Calculated properties

Compound, Space group, experiment, Theory, Result
C14H4Cl2N2O6, P21/c, -, r2SCAN+rVV10, average C Bader charge 0.22 e; average H Bader charge 0.14 e; average O Bader charge -0.69 e; average N Bader charge 0.42 e; average Cl Bader charge -0.16 e
K4Ac3BiO8, R-3m, -, r2SCAN meta-GGA, ab-plane hole mass 1.6 m_0; hole effective mass along the c axis 23 m_0
ordered Zr0.5Ti0.5O2, I41md, "Zr0.5Ti0.5O2 (Pbcn): refractive index = 2.2 (film, at 500 nm)", r2SCAN shifted to the HSE06 gap, zero-frequency electronic refractive index 2.25; optical permittivity ε_opt 5.04; n(589 nm) 2.33; long-wavelength refractive-index anisotropy 0.143; Δn at 589 nm 0.151; ν_d 21
V4OF11, P1, -, r2SCAN+U, average QTAIM atomic volume of V 7.6 Å³; average QTAIM atomic volume of O 14.8 Å³; average QTAIM atomic volume of F 14.1 Å³
BaNb10SiO19, P63, -, r2SCAN meta-GGA, main component V_zz of the EFG tensor at Ba 0.87 ×10²¹ V/m²; EFG asymmetry (Ba) 0.02; size of the Ba NMR quadrupolar coupling C_Q 4.99 MHz; highest nuclear quadrupole resonance frequency of barium 2.49 MHz; main component V_zz of the EFG tensor at Si 2.27 ×10²¹ V/m²; EFG asymmetry (Si) 0.00
Pt6Cu5In, P2/m, -, r2SCAN meta-GGA, atomic volume 14 A^3/atom
kaliochalcite (KCu2H3S2O10), -, -, r2SCAN meta-GGA, net magnetization 0.0 μ_B/atom
Cr3Mn, Immm, -, r2SCAN meta-GGA, Cr 3d partial density of states at the Fermi level per eV per Cr atom 0.47; Mn 3d partial density of states at the Fermi level per eV per Mn atom 0.48